First-principles data

crystal	symmetry	system	theory	remark	result
Nb13KO33	P1, No. 1	-	a learned potential, on slabs that it relaxed and DFT didn't	-	weighted surface energy ⟨γ⟩ from the Wulff construction (slabs optimised with an ML potential, not with DFT) 1.09 J/m2; area fraction of the dominant facet family in the Wulff shape (MLIP-relaxed slabs, no DFT relaxation) 21 %; flatness of the Wulff construction from slabs optimized with a machine-learned interatomic potential and not with DFT 1.13; Wulff shape elongation (MLIP-relaxed slabs, no DFT relaxation) 1.08; Wulff shape sphericity (MLIP-relaxed slabs, no DFT relaxation) 0.88
Ca3PtO6	R-3	-	DFT (r2SCAN)	-	net spin moment 0.20 μB per atom
Ga2Fe5B2	Cmce, No. 64	-	DFT (r2SCAN)	-	net spin moment 0.00 μB per atom
ZrHf2O6	P4_2/nmc, No. 137	(102) face, against: GaN	band alignment (HSE06, as a correction to r2SCAN)	about 0.5 eV less on a face of like energy	limiting energy barrier from GaN at the lowest-energy facet with the HSE06 hybrid functional 1.23 eV
Al2Co3O8	R-3m, No. 166	-	DFT (r2SCAN)	-	atomic volume 9.2 A^3/atom
Sr3B2O6	R-3c, No. 167	-	hybrid DFT (HSE06)	-	calculated E_gap 6.29 eV
AlRuThH2	P6_3/mmc, No. 194	(10-12) face	DFT (r2SCAN)	-	E_vac − E_F 3.81 eV
AlGeS	R-3m, No. 166	-	r2SCAN+D4	-	atomic volume 22.2 A^3/atom
MoHfN3	Cmcm, No. 63	(011) face	DFT (r2SCAN)	-	specific surface energy 1.03 J/m2
MgHfTaN3	R3m	-	DFT (r2SCAN)	-	shear modulus G 160 GPa; Young's modulus 388 GPa
Ni4Nb3P4S4	R3m, No. 160	(0001) face	DFT (r2SCAN)	-	specific surface energy 0.04 J/m2
Bi5Ti2Ta15Nb2O54	P1	(001) surface	DFT (r2SCAN)	-	specific surface energy 1.00 J/m2
Ga2Ni12CoSb	I4/mmm, No. 139	-	DFT (r2SCAN)	-	atomic volume 11.3 A^3/atom
AlYO3	Pnma, No. 62	-	DD-r2SCANH with spin-orbit coupling	-	DD-r2SCANH minimum direct gap minus fundamental gap 0.00 eV
Gd16Si8O37	P1, No. 1	-	DFT (r2SCAN)	-	shear modulus G 56 GPa; Young's modulus 144 GPa
La2Se2S	Pnma, No. 62	-	hybrid DFT (HSE06)	-	calculated E_gap 1.39 eV